Within DFT (PBEsol), orthorhombic CsIn2SnGe3Te2 (Amm2) is found to have a total magnetic moment per atom of 0.00 μ_B/atom.
tetragonal Cu2AlBSe4 (I-42m) was studied in HSE06 hybrid DFT, where its total magnetic moment per atom equals 0.00 μ_B/atom.
Within r²SCAN+rVV10, TlSeCl (P1) is found to have a total magnetic moment per atom of 0.00 μ_B/atom.
Cs2GeBrCl3 (Cm) was studied in r²SCAN+rVV10, where its total magnetic moment per atom equals 0.00 μ_B/atom.
Within r2SCAN meta-GGA, tetragonal LaCdSn2 (P4/mmm) is found to have a total magnetic moment per atom of 0.00 μ_B/atom.
cubic TcSb (P213) was studied in r2SCAN meta-GGA, where its total magnetic moment per atom equals 0.00 μ_B/atom.
Cs3LaOBr4 (Cmmm) was studied in r2SCAN meta-GGA, where its total magnetic moment per atom equals 0.00 μ_B/atom.
orthorhombic Li3MgZn2Sb3 (Imm2) was studied in HSE06 hybrid DFT, where its total magnetic moment per atom equals 0.00 μ_B/atom.
monoclinic RbAs (P21/c) was studied in r2SCAN meta-GGA, where its total magnetic moment per atom equals 0.00 μ_B/atom.
cubic DyRh2Sn (Fm-3m) was studied in r2SCAN meta-GGA (remark: 4f moments left out), where its total magnetic moment per atom equals 0.18 μ_B/atom.
LiMgPtGe (F-43m) was studied in r2SCAN meta-GGA, where its total magnetic moment per atom equals 0.00 μ_B/atom.
Within r²SCAN+rVV10, hexagonal CaHSeI (P63mc) is found to have a total magnetic moment per atom of 0.00 μ_B/atom.